crystal & space group & case & functional & computed band gap [eV] & measured \\
\hline
SnPb4Ge5 & No. 82 & - & AM05 & 0.00 & - \\
CaNi5 & P6/mmm & on the lattice of CaZn5 & DFT (PBE) & 0.00 & - \\
InAlN2 & No. 156 & - & DFT (LDA) & 0.66 & Al0.5In0.5N (alloy, wurtzite, P63mc): optical gap 2.56 eV (film, sputtered on sapphire, degenerate n-type 10^20-10^21 cm-3, Burstein-Moss shifted) \\
TaNbV2O10 & No. 6 & strained +1.12% in shear between [010] and [100] & PW91 & 1.60 & - \\